Mg3Pd12Ga (space group P4/mmm)
functional: vdW-DF-cx
DOS within ~0.4 eV of E_F: 0.805 states/eV per atom

W3S2Te2Se2 (space group Imm2)
functional: MS-PBEl
remark: doubtful: it includes the strain energy of another functional's geometry
E_form: -0.38 eV/atom

LaIrAl2 (space group Cmcm)
functional: EV93
DOS within ~0.2 eV of E_F: 0.697 states/eV per atom

Rh5Ge3 (space group Pbam)
functional: DFT-HSE06
DOS within ~0.4 eV of E_F: 0.386 states/eV per atom

MgInAl (space group I4mm), neutral Al-on-Mg antisite, 27-atom cell
functional: DFT (LDA)
DOS within ~0.4 eV of E_F: 0.451 states/eV per atom

In4GaAl3P8 (space group Cm), Ge substituting for Al (site 2 of 2), 1 in 6
functional: DFT-HSE06
substitutional energy: 2.44 eV

LaRuIrGa2(100) (space group I-4m2), 4.4 Å film
functional: DFT-PBEsol
calculated bandgap: 0.00 eV

LiNi2Si(110) (space group Fm-3m), 7.7 Å film
functional: DFT-r2SCAN
DOS within ~0.2 eV of E_F: 0.420 states/eV per atom

A15 Mo3Si (space group Pm-3n)
functional: r2SCAN-L
DOS within ~0.4 eV of E_F: 0.490 states/eV per atom

chalcopyrite CdSiSb2, vanadium at the silicon position, 1 in 8
functional: DFT-r2SCAN
remark: doubtful: the moment doesn't fit the electron count, so bands are partly filled on this k-mesh
calculated largest E_g near the Fermi energy: 0.388 eV
calculated highest occupied to lowest unoccupied eigenvalue gap: 0.000 eV

Mg2NiCu3 (space group R-3m), calcium at the magnesium position, 1 in 8
functional: DFT-HSE06
substitutional energy: 0.02 eV

LaIr2SnSb(100) (space group P4/nmm), 6.6 Å film
functional: DFT-PBEsol
remark: doubtful: the cell's symmetry or starting geometry may have kept it from a lower structure
specific surface energy: 1.27 J/m²

Li2PtAl(110) (space group F-43m), 10.6 Å film
functional: DFT-PBEsol
specific surface energy: 1.16 J/m²

Ti2Si(10-10) (space group P63/mmc), 11.4 Å film
functional: DFT-r2SCAN
avg. NN distance r_NN: 2.568 Å
film thickness t from the outermost nuclear positions: 10.24 Å
shortest interatomic distance: 2.525 Å

TiNi4Al5 (space group P4/mmm), (110) surface, 6.0 Å film
functional: DFT-r2SCAN
specific surface energy: 1.81 J/m²

Sc2SbS (space group R3m)
functional: DFT-r2SCAN
a: 3.821 Å
unit-cell edge length c: 20.30 Å
theoretical density: 4.730 g cm⁻³
avg. NN distance r_NN: 2.710 Å
shortest interatomic distance: 2.618 Å